* PtAlIn (P4/nmm), +2.25% uniaxial deformation along [100]: SCAN density of states N(E) averaged over approximately EF ± 0.2 eV 0.380 states/eV per atom
* Ca₃LaSe₄ (Cmmm): LAK density of states N(E) averaged over approximately EF ± 0.2 eV 0.279 states/eV per atom
* Co₄NiCu₃ (R3̄m), at 5 GPa: DFT-r2SCAN magnetic moment per atom 0.95 μB/atom
* C₅H₁₂Te₄ (I4̄): rVV10 elastic constant C33 17.19 GPa, elastic constant C44 0.94 GPa, VRH Poisson's ratio 0.407
* Bi₃GaS₃Te₃ (Pm), +2.4% equibiaxial strain in (001), other strain components zero: GW (G₀W₀@r²SCAN) onset energy of strong light absorption (abs. coeff. 10/μm) 2.216 eV, R(589 nm) 40.56 %, n at 589 nm 4.483, imaginary part of the refractive index at 589 nm 0.321, n at 193 nm 0.897, imaginary part of the refractive index at 193 nm 1.789
* K₂ScInO₄ (P6̄m2), -1% equibiaxial strain in (0001): DFT-r2SCAN directionally averaged hole effective mass (harmonic mean) 1.284 m_0, strain energy 2.653 meV per atom, half-trace of the in-plane stress tensor (compression negative) -2.753 GPa
* Au9InSn2 (P-6m2), -1.5% biaxial strain in the (0001) plane: DFT-r2SCAN density of states N(E) averaged over approximately EF ± 0.4 eV 0.314 states/eV per atom, half-trace of the in-plane stress tensor (compression negative) -0.842 GPa
* Sr5CaCd4 (P4/mmm), +2% biaxial strain in the (001) plane, other dimensions held: SevenNet-0 (machine-learned potential) strain energy 4.149 meV per atom, half-trace of the in-plane stress tensor (compression negative) 0.873 GPa